DFT results

1. BaMgAuZn (space group R3m), (11-20) surface, 4.7 Å film: mBEEF density of electronic states g(E) within roughly 0.2 eV on either side of the Fermi level 0.623 states/eV per atom
2. Sn$_{2}$CuLa$_{8}$ (space group P$\bar{1}$, #2), (010) facet, 19.3 Å film: SG4 density of electronic states g(E) within roughly 0.2 eV on either side of the Fermi level 1.066 states/eV per atom
3. ZnCoRhTi (space group F$\bar{4}$3m, #216): LDA density of electronic states g(E) within roughly 0.2 eV on either side of the Fermi level 0.209 states/eV per atom, mean Fermi speed 3.641 10⁵ m/s
4. NiCo$_{3}$Mn$_{4}$ (space group P4/mmm, #123), (110) facet, 4.0 Å film: HSE06 density of electronic states g(E) within roughly 0.2 eV on either side of the Fermi level 0.266 states/eV per atom, spin polarization near the Fermi level 8.22 %, largest on-site spin moment 4.300 μB
5. Ga$_{5}$AgMg$_{4}$ (space group P4/mmm, #123): LDA (remark: doubtful) density of electronic states g(E) within roughly 0.2 eV on either side of the Fermi level 0.318 states/eV per atom
6. In$_{4}$CuPd$_{2}$ (space group R$\bar{3}$m, #166), (10$\bar{1}$1) facet, 3.6 Å film: PBEsol (remark: doubtful) density of electronic states g(E) within roughly 0.2 eV on either side of the Fermi level 0.490 states/eV per atom
7. GaMg$_{4}$Ba$_{5}$, (110) surface slab, about 9 Å thick ({110} on the underlying cubic axes): HSE06 density of electronic states g(E) within roughly 0.2 eV on either side of the Fermi level 0.840 states/eV per atom
8. NiRuScSi$_{2}$ (space group I$\bar{4}$m2, #119), (100) facet, 11.5 Å film: PBEsol density of electronic states g(E) within roughly 0.2 eV on either side of the Fermi level 0.526 states/eV per atom
9. In$_{4}$Ag$_{2}$PdBa (space group R$\bar{3}$m, #166), (10$\bar{1}$0) facet, 4.0 Å film: PBEsol density of electronic states g(E) within roughly 0.2 eV on either side of the Fermi level 0.713 states/eV per atom
10. InCoIrSc (space group F$\bar{4}$3m, #216): PBEsol density of electronic states g(E) within roughly 0.2 eV on either side of the Fermi level 0.398 states/eV per atom, mean Fermi speed 2.987 10⁵ m/s, arithmetic mean of the Voigt and Reuss shear moduli 75.45 GPa, polycrystalline Young's modulus (Hill) 197.4 GPa, c$_{11}$ 239.1 GPa, c$_{12}$ 137.7 GPa
11. TaTi$_{5}$ (space group P$\bar{6}$2m, #189): r2SCAN-L density of electronic states g(E) within roughly 0.2 eV on either side of the Fermi level 1.418 states/eV per atom
12. VNbSi (space group Pnma, #62), (001) facet, 3.9 Å film: HSEsol density of electronic states g(E) within roughly 0.2 eV on either side of the Fermi level 0.548 states/eV per atom
13. Ti2CoIn (space group C2/m), (100) surface, 12.3 Å film: HSE06 density of electronic states g(E) within roughly 0.2 eV on either side of the Fermi level 0.501 states/eV per atom
14. TaHf$_{4}$N$_{4}$ (space group I4/m, #87), (001) facet, 9.1 Å film: HSE06 density of electronic states g(E) within roughly 0.2 eV on either side of the Fermi level 0.219 states/eV per atom
15. AuV$_{6}$ (space group R$\bar{3}$, #148): r2SCAN+D3(BJ)-ATM+SOC density of electronic states g(E) within roughly 0.2 eV on either side of the Fermi level 0.901 states/eV per atom
16. ZnIrCa$_{4}$ (space group C2/c, #15), (001) facet, 8.2 Å film: LDA density of electronic states g(E) within roughly 0.2 eV on either side of the Fermi level 0.763 states/eV per atom